DFT results

the reaction TaF5* → TaF4* + F* on Al-terminated Al3Ta(110) precovered with 7.2 CH3 per nm², 1.4 nm² cell / harmonic transition-state theory on r²SCAN+rVV10//rev-vdW-DF2 (remark: the same calculation in rev-vdW-DF2 missed its lab check on clean surfaces' barriers; an adsorbed state may be short-lived; the layer has a lower arrangement that the search missed; the saddle has no imaginary mode on a rigid slab; the layer rearranges into a lower form than its reference; may be too fast, as any rise to the separated fragments isn't counted) / decadic logarithm of the forward rate coefficient in s⁻¹ at 200 °C: 9.9 / decadic logarithm of the forward rate coefficient in s⁻¹ at 300 °C: 10.4 / decadic logarithm of the forward rate coefficient in s⁻¹ at 400 °C: 10.8
heavily sulfur-doped BP (F-43m, 2.7×10²¹ dopant atoms/cm³ on 6.25% of the phosphorus sites), regularly spaced neutral dopants, constrained to the pristine r2SCAN cell, no SO coupling / DFT (r2SCAN) (remark: the same calculation in HSE06 missed its lab check) / theoretical bandgap shift of the undoped host with the same number of added electrons and a uniform compensating background: -0.020 eV / optical mass of the pristine host at the same free-electron density with compensating jellium: 0.443 m0 / unscreened ω$_p$ of the jellium-compensated pristine host at equal electron concentration: 2.89 eV
Co at the Σ5 (310)[001] symmetric tilt grain boundary of Ir (fcc), on Ir sites, solute coverage 1.07 atoms/nm² / DFT (r2SCAN) (remark: the solute's site lies off the boundary plane; the functionals differ on the solute's moment) / magnetic moment of the Co impurity: 1.94 μB
hydroxylated monoclinic HfO$_2$(-111) with terminal and bridging OH densities of 2.3 and 2.3 nm⁻² respectively, band of the symmetric Hf-O stretch of OH bonded to two Hf (mixed with the bend of OH bonded to two Hf; Hf-O stretch of OH bonded to two Hf; 2 modes per cell) at the reacting site after the step O-H* + HfBr4 → O-HfBr3* + HBr, 1.3 nm² surface cell / rev-vdW-DF2 (remark: the product may have lower forms) / mean bond distance of the stretching bonds: 2.121 Å